When Rh2NiCu4 (#139) is calculated with PBEsol, the computed band gap is 0.0 eV.